Calculated properties

Compound & Space group & System & Theory & Remark & Result \\
\hline
4H-SiC & P6$_3$mc, hexagonal & beryllium–aluminum complex (Be$_{Si}$–Al$_{Si}$), 4H polytype, charge 0, spin 1/2, on the hexagonal site of Si and the quasi-cubic site of Si, about Cs symmetry, nucleus: Be with 2 C at 1.74 to 1.80 Å, part of the defect, 2.08 Å from the atom with the most spin & HSE06 & the ground state is unsure; may be spin-contaminated & isotropic hyperfine coupling constant for ⁹Be 9.02 MHz; ⁹Be dipolar HFC constant A$_{dip}$ (A∥ = A$_{iso}$ + 2A_dip) 2.00 MHz; ⁹Be nuclear quadrupolar coupling constant C$_Q$ -1.58 MHz; asymmetry parameter η 0.40; local spin population from Voronoi analysis 0.107 electrons; s-orbital spin population in the atom's PAW sphere -0.005 electrons \\
wurtzite AlN & - & vacancy–beryllium complex (v$_{Al}$–Be$_{Al}$), charge -1, spin 3/2, about Cs symmetry, nucleus: Be with 4 N at 1.76 to 1.83 Å, part of the defect, 1.76 Å from the atom with the most spin & HSE06 & a state with opposed spins is lower; the ground state is unsure & isotropic hyperfine coupling constant for ⁹Be 1.40 MHz; ⁹Be dipolar HFC constant A$_{dip}$ (A∥ = A$_{iso}$ + 2A_dip) -0.34 MHz; ⁹Be nuclear quadrupolar coupling constant C$_Q$ -0.15 MHz; local spin population from Voronoi analysis -0.006 electrons; s-orbital spin population in the atom's PAW sphere -0.003 electrons; site-projected net spin of p character (PAW sphere) -0.007 electrons \\
β-Ga$_2$O$_3$ & - & beryllium–aluminum complex (Be$_{Ga}$–Al$_{Ga}$), charge 0, spin 1/2, on the Ga site with 4 O at a mean 1.84 Å and the Ga site with 6 O at a mean 2.00 Å, about C1 symmetry, nucleus: Be with 3 O at 1.60 to 1.65 Å, part of the defect, 2.01 Å from the atom with the most spin & DD-PBE0 on HSE06 geometries & - & isotropic hyperfine coupling constant for ⁹Be 1.92 MHz; ⁹Be dipolar HFC constant A$_{dip}$ (A∥ = A$_{iso}$ + 2A_dip) -0.99 MHz; ⁹Be nuclear quadrupolar coupling constant C$_Q$ 1.39 MHz; local spin population from Voronoi analysis -0.006 electrons \\
C & Fd$\bar{3}$m, cubic & tin–beryllium complex (Sn$_{C}$–Be$_{C}$), charge +1, spin 1/2, about Cs symmetry, nucleus: Be with 6 C at 1.67 to 1.85 Å and 1 Sn at 2.08 Å, part of the defect, 3.55 Å from the atom with the most spin & PBEsol on HSE06 geometries & - & isotropic hyperfine coupling constant for ⁹Be 0.75 MHz; ⁹Be dipolar HFC constant A$_{dip}$ (A∥ = A$_{iso}$ + 2A_dip) -0.84 MHz; ⁹Be nuclear quadrupolar coupling constant C$_Q$ 1.23 MHz; local spin population from Voronoi analysis 0.023 electrons \\